DFT results

MgTa2Pd9 [P4/mmm], neutral Ta-on-Pd antisite (site 3 of 4), 24-atom cell | r2SCAN meta-GGA | avg. 1NN radial relaxation around the defect (+ outward, − inward) 0.028 angstrom | largest host-atom relaxation distance 0.074 angstrom
tetragonal Sc<sub>2</sub>PdCu<sub>2</sub> [I4/mmm] | DFT-LDA | electronic DOS in a window of about ±0.2 eV centered on the Fermi energy 0.458 states/eV per atom
orthorhombic gallium vanadate [Cmcm] | r2SCAN+rVV10 | m<sub>h</sub>* (harmonic average over directions) 1.742 m_e
tetragonal La<sub>3</sub>AuZn<sub>2</sub>(110) [P4/mmm], thickness t = 7.9 Å | DFT (PBEsol) | electron work function 3.15 eV
tetragonal Nb<sub>4</sub>Mo(101) [I4/m], thickness t = 8.8 Å | r2SCAN meta-GGA | electronic DOS in a window of about ±0.2 eV centered on the Fermi energy 1.052 states/eV per atom
monoclinic Ba<sub>4</sub>SiCl<sub>4</sub> [C2/m], substitutional Cs impurity at the Ba site (next to 4 Cl and 2 Si), 1 out of 12 | r2SCAN meta-GGA (remark: doubtful) | substitution energy E<sub>sub</sub> 1.21 eV
rhombohedral CsAcS<sub>2</sub>(11-20) [R-3m], thickness t = 11.1 Å | HSEsol | electron affinity χ 1.48 eV
trigonal ordered Mg<sub>0.5</sub>Hg<sub>0.25</sub>Zn<sub>0.25</sub>Te(11-20) [P3m1], thickness t = 9.0 Å | HSE06 hybrid DFT | electron affinity χ 3.52 eV
open-framework Si (Si24) [Cmcm], Be substituting for Si (site 2 of 3), 2.78% Be | WC | theoretical energy gap between occupied and unoccupied states 0.000 eV
monoclinic Hf<sub>3</sub>Se<sub>4</sub>Te<sub>2</sub> [C2/m], neutral interstitial Se, supercell size: 27 atoms | r2SCAN+D3(BJ) | largest host-atom relaxation distance 2.408 angstrom
rhombohedral LiVSe<sub>2</sub>(11-20) [R3m], thickness t = 13.4 Å | DFT (PBEsol) | surface formation energy 0.95 J m⁻²
monoclinic Nb<sub>2</sub>MoAl<sub>12</sub> [Cm] | WC | electronic DOS in a window of about ±0.4 eV centered on the Fermi energy 0.456 states/eV per atom
Li2AgAsSe2S2 [Fmm2] | DFT (PBEsol) | volume per atom 21.8 Å^3/atom
monoclinic In<sub>2</sub>GeSiO<sub>7</sub> [Cm], substitutional Pb impurity at the In site, 1 out of 6 | DFT-LDA | net spin magnetic moment per cell 0.926 Bohr magnetons | maximum local spin moment 0.230 Bohr magnetons
VGeO4 [I41md] | CHGNet 0.3.0 (machine-learned potential) | volume per atom 10.1 Å^3/atom
tetragonal CoPd<sub>4</sub>Al<sub>5</sub>(110) [P4/mmm], thickness t = 8.5 Å | r2SCAN meta-GGA | theoretical band gap E<sub>g</sub> 0.00 eV
tetragonal Au<sub>8</sub>Ge(110) [I4/mmm], thickness t = 12.3 Å | HSE06 hybrid DFT | theoretical band gap E<sub>g</sub> 0.00 eV
orthorhombic hafnium monoboride(001) [Cmcm], thickness t = 11.2 Å | DFT (PBEsol) | electron work function 3.36 eV
cubic SrAuBi [F-43m] | r2SCAN meta-GGA | electronic DOS in a window of about ±0.2 eV centered on the Fermi energy 0.099 states/eV per atom
Sb2Se2Te [R-3m], Mg substituting for Sb, 1 in 14 | DFT-LDA (remark: doubtful: it includes the strain energy of another functional's geometry) | substitution energy E<sub>sub</sub> -1.63 eV
tetragonal SrIr<sub>2</sub>SnSb(100) [P4/nmm], thickness t = 8.8 Å | r2SCAN meta-GGA | surface formation energy 0.93 J m⁻²
CsCl-type CaPd [Pm-3m] | r2SCAN+SOC | electronic DOS in a window of about ±0.4 eV centered on the Fermi energy 0.350 states/eV per atom
YSc2N [R-3m] | r2SCAN meta-GGA | cell parameter a 3.282 angstrom | cell length c 25.43 angstrom | ρ<sub>calc</sub> 4.051 g/cm^3 | average distance from each atom to its closest neighbor 2.505 angstrom | minimum nearest-neighbour distance 2.245 angstrom
tetragonal Y<sub>2</sub>Cu<sub>7</sub>Al [P-4m2], substitutional Fe impurity at the Cu site (site 2 of 5), 1 out of 28 | GAM (remark: doubtful) | substitution energy E<sub>sub</sub> 1.96 eV